Calculated properties

interstitial Al in a-C:H (36 at.% H), charge 0, mean over cells by r2SCAN meta-GGA (remark: the glass is a bond-switching model) -> atoms-in-molecules charge of Al in the pre-migration state 2.26 e, total magnetic moment in the initial state of migration 1 Bohr magnetons, distance between Al and the closest neighboring atom in the initial configuration for migration 1.79 Å, lattice strain energy of the amorphous network before the migration jump 3.78 eV
ordered Hf0.5Zr0.5O2 (space group No. 7), substitutional germanium on the hafnium site, net spin 1 μB at charge -1 and 0 μB at charge -2 by r2SCAN + one-dimensional multiphonon theory with HSE06 coupling (remark: one charge is never the lowest (negative U); such values missed their lab check badly, and real capture can be far faster) -> σn (direct multiphonon, 300 K, q = -1) 7.2e-18 cm²
wurtzite beryllia, substitutional carbon on the beryllium site, charge -2, C relaxed off the site, like an interstitial beside a vacancy by r2SCAN meta-GGA -> C off-site displacement Δr 1.71 Å
Co (cobalt) (space group No. 194), under a constant hydrostatic pressure of 8 GPa, in shear on (0001) along [1-100], other stresses relaxed, stress and strain counted from the hydrostatic state by DFT (PBEsol) -> Co–Co distance for the most elongated Co–Co neighbor pair under 10.5% shear strain 2.628 Å, Co–Co distance for the most elongated Co–Co neighbor pair under 14% shear strain 2.768 Å
CH3CH2OH* → CH3CH2O* + H* on Cp-precovered Mo(110) (2.3 Cp/nm²), 1.75 nm² cell by rev-vdW-DF2 (remark: this method missed its lab check on clean surfaces' barriers; the clean surface's cell may differ in width) -> transition-state destabilisation relative to the clean surface, both energies referenced to the gas (positive = less stable) 0.21 eV
baddeleyite-type hafnia, aluminum-tantalum pair (Al_Hf–Ta_Hf), charge +1, spin 1/2, about C1 symmetry by DD-PBE0 on HSE06 geometries (remark: a lower, rearranged state exists) -> total spin population on the Al atoms -0.01 electrons, total spin population on the Hf atoms -0.02 electrons, total spin population on the O atoms 1.03 electrons, total spin population on the Ta atoms 0.00 electrons
an O vacancy near the interface of monoclinic HfO2(001) on amorphous SiO2, 6.2 Å into the amorphous SiO2 from interface 1 by HSE06 hybrid DFT (remark: one site in one model; shallow levels aren't counted; includes a wider rearrangement of the stack) -> favoured charge state with the Fermi level at the valence band edge of monoclinic HfO2 2 e, stable q for EF = CBM of monoclinic HfO2 0.00 e
the reactant complex of the gas-phase reaction Mo(N(CH3)2)4 + Si(OH)(NH2)3 → Mo(OSi(NH2)3)(N(CH3)2)3 + HN(CH3)2, singlet; second reactant: a molecular model of a silanol on nitride; surface modeled: silicon nitride by ωB97X-D3(BJ) (remark: spin-contaminated) -> S_rel (298 K, 1 bar, separated reactants as zero) -170.1 J/(mol K), Hirshfeld group charge Q of the atoms originating from the first reactant 0.08 e
unmodified ZrN (100) surface, ordered monolayer of the thiol C6H6S (R-SH → RS* + ½ H2, R = phenyl) by r2SCAN+rVV10 on rev-vdW-DF2 geometries (remark: not checked against measurements; a small difference, which magnifies errors) -> reaction energy per additional molecule as coverage goes from 3.18 to 3.82 nm⁻² (negative if favourable) -1.5 eV, reaction energy per additional molecule as coverage goes from 3.82 to 4.77 nm⁻² (negative if favourable) -1.5 eV
gaseous Mo(NtBu)2Me2, name: bis(tert-butylimido)dimethylmolybdenum by G0W0@ωB97X-D3(BJ)//ωB97X-D3(BJ) (remark: not checked against measurements) -> negative of the energy of occupied level 7 relative to vacuum, counted from the highest, degenerate levels grouped 12.2 eV, negative of the energy of occupied level 8 relative to vacuum, counted from the highest, degenerate levels grouped 12.5 eV, negative of the energy of occupied level 9 relative to vacuum, counted from the highest, degenerate levels grouped 12.8 eV, negative of the energy of occupied level 10 relative to vacuum, counted from the highest, degenerate levels grouped 13.1 eV, negative of the energy of occupied level 11 relative to vacuum, counted from the highest, degenerate levels grouped 13.6 eV, negative of the energy of occupied level 12 relative to vacuum, counted from the highest, degenerate levels grouped 13.8 eV
surface reaction SiHCl3* → SiHCl2* + Cl* over IrSi(011), Si-terminated, axes b < a < c, with a preadsorbed Ir density of 19.1 per nm², 1.57 nm² cell by optB88-vdW//rev-vdW-DF2 (remark: not checked against measurements; the surface itself rearranges; it may split as it lands; an adsorbed state may be short-lived) -> ΔrE for separately adsorbed species -1.62 eV
regular Si-N bond near the interface of nitrided SiO2 on the polar faces of 4H-SiC, 0.3 Å into the amorphous SiO2 from interface 1, the Si face, (0001), of 4H-SiC against nitrided SiO2, total charge 0, reaction: Si-N + HF → Si-F + H-N by HISS (remark: one path at one site in one model; an end point may not be fully relaxed; not checked against measurements) -> final-state energy relative to the isolated neutral site and gas-phase HF 0.96 eV